Computed values

With HSE06 on r2SCAN geometries, we obtain for a Ga atom (bonded to 4 O; 3.63 Å from the defect) at an O vacancy holding two H (charge 0; as two H on metals; the missing O was bonded to 2 Ga and 2 Zn; nearest metals Zn at 1.8 Å, Ga at 2.0 Å, Ga at 2.1 Å, Zn at 2.3 Å and Ga at 3.3 Å) in amorphous gallium zinc oxide with an atomic Ga:Zn ratio of 5:1 (remark: such values missed their lab check; a learned potential made the glass; the sign means little, as η is near 1) a quadrupole coupling C_Q of ⁷¹Ga of -12.5 MHz.